Computed values

the Boltzmann equation for a metal (r2SCAN, scaled by Ziman's formula, with PBEsol's spin-orbit correction) run on WRhPt (Imm2), spin-orbit: if heavy finished: ρph(77 K) from Ziman's formula (r2SCAN, with any SOC correction) = 2.12 μΩ cm